DFT results

Crystal & System & Method & Remark & In 1s binding energy shift without final-state effects, relative to the In average in the defect-free film [eV] & In 1s BE shift (initial state only, same atom, defective minus pristine) [eV] \\
\hline
amorphous InGaZnO4 of low density (4.75 g/cm³) & In atom (bonded to 5 O; 3.85 Å from the defect) at an O vacancy holding one H (charge +1; as H on metal; the missing O was bonded to 2 Ga and 1 Zn; nearest metals Zn at 2.0 Å, Ga at 2.5 Å, Ga at 3.3 Å, In at 3.6 Å and In at 3.7 Å) & r2SCAN & not checked against measurements; a learned potential made the glass; includes a lasting rearrangement of the glass; without the cell's charged background, about 0.2 eV higher per unit of positive charge; with the core hole its sign may differ & 0.60 & 0.26 \\